Simulation summary

low-density a-InGaZnO4 model with ρ = 4.75 g·cm⁻³, O atom (bonded to 1 In, 1 Ga and 1 Zn; 3.47 Å from the defect) at interstitial H (charge -1; as H on metal; nearest metals In at 1.8 Å, Ga at 2.7 Å, Zn at 2.8 Å, Ga at 3.1 Å and In at 3.3 Å) by HSE06 on r²SCAN geometries (remark: such values missed their lab check; a learned potential made the glass; usually not the lowest form at this charge) -> ¹⁷O quadrupole coupling constant (C_Q) 5.42 MHz
amorphous indium zinc oxide with an atomic In:Zn ratio of 1:2, O atom (bonded to 1 In and 2 Zn; to 2 In and 2 Zn without the defect; 3.87 Å from the defect) at interstitial H (charge +1; as a hydroxyl; nearest metals Zn at 2.4 Å, Zn at 2.6 Å, Zn at 2.6 Å, In at 2.7 Å and In at 2.8 Å) by HSE06 on r²SCAN geometries (remark: such values missed their lab check; a learned potential made the glass) -> ¹⁷O quadrupole coupling constant (C_Q) 2.34 MHz
amorphous In-Ga-Zn oxide (In:Ga:Zn = 2:2:1), O atom (bonded to 2 Ga and 1 Zn; to 2 Ga and 2 Zn without the defect; 1.62 Å from the defect) at interstitial H (charge -1; as a hydroxyl; nearest metals Zn at 2.3 Å, Zn at 2.4 Å, Ga at 2.7 Å, Zn at 2.7 Å and Ga at 2.7 Å) by r²SCAN (remark: such values missed their lab check; a learned potential made the glass; the structure isn't a minimum in HSE06; metals trap two of the electrons, and in HSE06 such forms are almost never as stable as charge +1; the sign means little, as η is near 1) -> ¹⁷O quadrupole coupling constant (C_Q) -3.59 MHz, η (EFG) 0.98
amorphous In-Ga oxide (In:Ga = 1:2), O atom (bonded to 3 Ga; to 1 In and 2 Ga without the defect; 2.38 Å from the defect) at an O vacancy holding two H (charge +2; as one H on metal and a hydroxyl; the missing O was bonded to 4 Ga; nearest metals Ga at 1.8 Å, Ga at 2.0 Å, Ga at 2.2 Å, Ga at 2.2 Å and Ga at 3.3 Å) by LAK on r²SCAN geometries (remark: such values missed their lab check; a learned potential made the glass) -> ¹⁷O quadrupole coupling constant (C_Q) -3.36 MHz
a-In–Ga–Zn–O with cation ratio In:Ga:Zn = 1:3:6, O atom (bonded to 1 In, 1 Ga and 2 Zn at 1.87 to 2.24 Å) (the higher in coupling of 2 such), defect-free quenched configuration #3 by r²SCAN (remark: such values missed their lab check; a learned potential made the glass) -> ¹⁷O quadrupole coupling constant (C_Q) 2.81 MHz, η (EFG) 0.50
a-In–Ga–Zn–O with cation ratio In:Ga:Zn = 5:1:3, O atom (bonded to 1 In, 1 Ga and 2 Zn; 2.61 Å from the defect) at an O vacancy holding two H (charge 0; as two H on metals; the missing O was bonded to 3 In and 1 Ga; nearest metals Ga at 1.9 Å, In at 2.3 Å, In at 2.3 Å, In at 2.4 Å and In at 3.5 Å) by LAK on r²SCAN geometries (remark: such values missed their lab check; a learned potential made the glass) -> ¹⁷O quadrupole coupling constant (C_Q) 3.09 MHz
amorphous In-Ga-Zn oxide (In:Ga:Zn = 1:3:2), O atom (bonded to 1 In and 2 Ga at 1.80 to 2.21 Å), defect-free, quenched sample 2 by r²SCAN (remark: such values missed their lab check; a learned potential made the glass) -> ¹⁷O quadrupole coupling constant (C_Q) 5.52 MHz, η (EFG) 0.46
a-In–Ga–Zn–O with cation ratio In:Ga:Zn = 2:1:1, O atom (bonded to 1 In, 1 Ga and 2 Zn; 2.84 Å from the defect) at interstitial H (charge -1; as H on metal; nearest metals Zn at 1.6 Å, In at 2.1 Å, Ga at 2.7 Å, Zn at 2.8 Å and In at 3.2 Å) by HSE06 on r²SCAN geometries (remark: such values missed their lab check; a learned potential made the glass; usually not the lowest form at this charge) -> ¹⁷O quadrupole coupling constant (C_Q) 3.29 MHz
amorphous In-Ga-Zn oxide (In:Ga:Zn = 3:1:2), O atom (bonded to 2 In and 2 Zn; 2.37 Å from the defect) at interstitial H (charge -1; as H on metal; nearest metals In at 1.7 Å, Zn at 2.4 Å, Zn at 2.4 Å, Zn at 2.5 Å and In at 2.8 Å) by LAK on r²SCAN geometries (remark: such values missed their lab check; a learned potential made the glass; usually not the lowest form at this charge; the sign means little, as η is near 1) -> ¹⁷O quadrupole coupling constant (C_Q) 2.31 MHz
amorphous In-Ga-Zn oxide (In:Ga:Zn = 4:1:1), O atom (neighbours Ga at 1.96 Å (which has 4 O), Zn at 2.01 Å (4 O), In at 2.05 Å (4 O); 1.81 Å from the defect) at an O vacancy (charge +2; the missing O was bonded to 3 In and 1 Ga; nearest metals Ga at 1.6 Å, In at 2.1 Å, In at 2.5 Å, In at 2.8 Å and In at 3.3 Å) by LAK on r²SCAN geometries (remark: such values missed their lab check; a learned potential made the glass) -> ¹⁷O quadrupole coupling constant (C_Q) 4.07 MHz, η (EFG) 0.64
a-In–Ga–Zn–O with cation ratio In:Ga:Zn = 3:1:1, O atom (bonded to 4 In at 2.18 to 2.32 Å), defect-free quenched configuration #2 by HSE06 on r²SCAN geometries (remark: such values missed their lab check; a learned potential made the glass) -> ¹⁷O quadrupole coupling constant (C_Q) -1.95 MHz
amorphous indium gallium oxide with an atomic In:Ga ratio of 2:1, O atom (bonded to 3 In and 1 Ga; 3.33 Å from the defect) at an O vacancy (charge +2; the missing O was bonded to 1 In and 2 Ga; nearest metals Ga at 2.1 Å, In at 2.4 Å, Ga at 2.6 Å, In at 3.3 Å and In at 3.3 Å) by HSE06 on r²SCAN geometries (remark: such values missed their lab check; a learned potential made the glass) -> ¹⁷O quadrupole coupling constant (C_Q) 1.55 MHz
a-In–Ga–Zn–O with cation ratio In:Ga:Zn = 2:1:2, O atom (bonded to 3 In and 1 Zn at 2.04 to 2.33 Å), defect-free quenched configuration #4 by HSE06 on r²SCAN geometries (remark: such values missed their lab check; a learned potential made the glass) -> ¹⁷O quadrupole coupling constant (C_Q) 3.72 MHz
amorphous gallium zinc oxide with an atomic Ga:Zn ratio of 1:2, O atom (bonded to 1 Ga and 3 Zn at 1.92 to 2.04 Å), defect-free quenched configuration #2 by LAK on r²SCAN geometries (remark: such values missed their lab check; a learned potential made the glass) -> ¹⁷O quadrupole coupling constant (C_Q) 1.85 MHz
amorphous indium gallium oxide with an atomic In:Ga ratio of 1:5, O atom (bonded to 3 Ga; 3.57 Å from the defect) at interstitial H (charge -1; as a hydroxyl; nearest metals Ga at 2.6 Å, Ga at 2.6 Å, Ga at 2.7 Å, Ga at 2.8 Å and Ga at 2.8 Å) by r²SCAN (remark: such values missed their lab check; a learned potential made the glass; metals trap two of the electrons, and in HSE06 such forms are almost never as stable as charge +1; includes a lasting rearrangement of the glass) -> ¹⁷O quadrupole coupling constant (C_Q) 5.99 MHz, η (EFG) 0.56
amorphous In-Ga-Zn oxide (In:Ga:Zn = 1:1:4), O atom (bonded to 3 In and 1 Zn; 2.93 Å from the defect) at interstitial H (charge -1; as H on metal; nearest metals In at 1.8 Å, In at 2.0 Å, Zn at 3.0 Å, Zn at 3.0 Å and Zn at 3.2 Å) by LAK on r²SCAN geometries (remark: such values missed their lab check; a learned potential made the glass; usually not the lowest form at this charge; includes a lasting rearrangement of the glass) -> ¹⁷O quadrupole coupling constant (C_Q) -2.81 MHz
amorphous Ga2O3, O atom (bonded to 3 Ga; 3.82 Å from the defect) at interstitial H (charge +1; as a hydroxyl; nearest metals Ga at 2.3 Å, Ga at 2.4 Å, Ga at 2.5 Å, Ga at 2.7 Å and Ga at 3.1 Å) by LAK on r²SCAN geometries (remark: such values missed their lab check; a learned potential made the glass) -> ¹⁷O quadrupole coupling constant (C_Q) 3.91 MHz
a-In–Ga–Zn–O with cation ratio In:Ga:Zn = 3:2:1, O atom (bonded to 1 In and 2 Ga; 3.30 Å from the defect) at an O vacancy (charge 0; the missing O was bonded to 2 In, 1 Ga and 1 Zn; nearest metals Zn at 1.7 Å, Ga at 1.7 Å, In at 2.6 Å, In at 3.0 Å and In at 3.7 Å) by LAK on r²SCAN geometries (remark: such values missed their lab check; a learned potential made the glass) -> ¹⁷O quadrupole coupling constant (C_Q) -4.02 MHz
a-In–Ga–Zn–O with cation ratio In:Ga:Zn = 5:1:6, O atom (bonded to 2 In and 2 Zn; 2.68 Å from the defect) at an O vacancy holding two H (charge 0; as two H on metals; the missing O was bonded to 2 In and 1 Ga; nearest metals Ga at 1.8 Å, In at 2.1 Å, Zn at 3.0 Å, In at 3.2 Å and Zn at 3.4 Å) by HSE06 on r²SCAN geometries (remark: such values missed their lab check; a learned potential made the glass; includes a lasting rearrangement of the glass) -> ¹⁷O quadrupole coupling constant (C_Q) -2.57 MHz
amorphous indium gallium oxide with an atomic In:Ga ratio of 1:1, O atom (bonded to 2 In and 2 Ga at 1.91 to 2.29 Å), defect-free quenched configuration #1 by r²SCAN (remark: such values missed their lab check; a learned potential made the glass) -> ¹⁷O quadrupole coupling constant (C_Q) -2.71 MHz, η (EFG) 0.48
amorphous Ga-Zn oxide (Ga:Zn = 2:1), O atom (bonded to 2 Ga and 1 Zn; 3.95 Å from the defect) at an O vacancy holding one H (charge +1; as H on metal; the missing O was bonded to 2 Ga and 1 Zn; nearest metals Ga at 1.8 Å, Zn at 2.0 Å, Ga at 2.5 Å, Zn at 3.1 Å and Ga at 3.3 Å) by r²SCAN (remark: such values missed their lab check; a learned potential made the glass) -> ¹⁷O quadrupole coupling constant (C_Q) 6.09 MHz, η (EFG) 0.42
a-In–Ga–Zn–O with cation ratio In:Ga:Zn = 1:2:1, O atom (bonded to 2 Ga and 1 Zn; 2.61 Å from the defect) at interstitial H (charge +1; as a hydroxyl; nearest metals Zn at 2.4 Å, Zn at 2.5 Å, Zn at 2.7 Å, Ga at 3.1 Å and Ga at 3.1 Å) by r²SCAN (remark: such values missed their lab check; a learned potential made the glass) -> ¹⁷O quadrupole coupling constant (C_Q) 5.92 MHz, η (EFG) 0.55